First-principles data

monoclinic Ag2ScGaSe2Te2 (space group C2); HSE06; formation energy -0.73 eV atom⁻¹
SrAg2Al3 (space group P6/mmm), on the lattice of SrPd2Al3; r2SCAN; DOS near EF (about ±0.2 eV) 0.270 states/eV per atom
PdAu2Sn4 (space group R-3m), +1% uniaxial strain along [0001]; PBEsol (remark: without LO-TO splitting); highest-frequency Γ mode without LO–TO splitting 175 cm⁻¹
trigonal HfTi4S4Se6 (space group P3m1), uniaxially strained by -3.6% along [1-100]; r2SCAN+D3(BJ); DOS near EF (about ±0.4 eV) 0.273 states/eV per atom; energy relative to the unstrained structure 11.07 meV per atom; uniaxial stress σ (positive in tension) -4.585 GPa